formula	symmetry	system	functional	remark	result
alpha-SnO	P4/nmm	As on Sn's site	DD-RSH-CAM + a hydrogenic model with r²SCAN's band mass	an unsure finite-size correction; the host's gap may be too wide; this method missed its lab check	transition level above valence band (+1/0) 0.49 eV; transition level below conduction band (+1/0) 0.01 eV
neutral P atom interacting with a neutral Ar atom in vacuum	-	lowest-energy state found, zero impact parameter, as a function of c.m. collision energy	scalar-relativistic Hartree-Fock	not checked against measurements	distance of closest approach (at 1000 eV) 0.4346 Å; distance of closest approach (at 3000 eV) 0.270 Å
the gas-phase reaction Nb(NtBu)(OiPr)3 → Nb(NtBu)H(OiPr)2 + Me2CO	-	-	r²SCAN-D4//PBE0-D3(BJ)	not checked against measurements; the saddle lies below the separated products	activation enthalpy at 298 K (one step) 185.2 kJ/mol
an O vacancy near the interface of monoclinic HfO2(001) on amorphous SiO2	-	3.4 Å into the monoclinic HfO2 from interface 1, at a site bonded to 3 Hf	hybrid DFT (HSE06)	one site in one model	net spin moment (charge state -1) 1 μB; shortest distance across the vacancy, Hf-Hf (charge state -1) 3.27 Å; largest Hirshfeld spin of one atom, on Hf (charge state -1) 0.30 μB